Simulation summary

r2SCAN with HSE06 band edges run on Sc2S3 (P-1), interstitial Li finished: transition level ε(1+/0) measured from the VBM = 2.19 eV, transition level ε(1+/0) measured down from the CBM = 0.04 eV